| formula | symmetry | method | result |
|---|---|---|---|
| Sc3GaO4 | P4/mmm | r2SCAN meta-GGA | total magnetic moment per atom 0.00 Bohr magnetons per atom |
| V13O16 | C2 | r2SCAN meta-GGA | largest local moment 1.99 μB; magnetic polarization J 0.00 T; energy of the lowest non-ferromagnetic order relative to the ferromagnetic state -226 meV per magnetic atom |
| NaSr2CdSnBi | P3m1 | r2SCAN+rVV10 | ρ 5.76 g/cm^3; ΔE vs. competing phases 64 meV atom⁻¹; atomisation energy per atom 2.78 eV per atom |
| Mo2Mn3Ge | P63/mmc | r2SCAN meta-GGA | total magnetic moment per atom 0.00 Bohr magnetons per atom |